First-principles data

An ordered alloy with Be on 1 of 16 Si sites in Si (space group Fd-3m) (neutral Si15Be cell of symmetry F-43m, in shear on (111) along [11-2], other stresses relaxed) was studied in RPBE, where its Cauchy shear stress at 1.4% shear strain equals 0.49 GPa, its Cauchy shear stress at 3.5% shear strain equals 1.14 GPa, its Cauchy shear stress at 7% shear strain equals 2.31 GPa, its Cauchy shear stress at 10.5% shear strain equals 3.43 GPa, its Cauchy shear stress at 14% shear strain equals 4.56 GPa and its Cauchy shear stress at 17.5% shear strain equals 5.54 GPa.